Calculated properties

| crystal | space group | theory | volume [Å³ per atom] |
|---|---|---|---|
| hexagonal Ag<sub>3</sub>Cs<sub>3</sub>P<sub>2</sub> | P6<sub>3</sub>/mmc, hexagonal | DFT (r2SCAN) | 33 |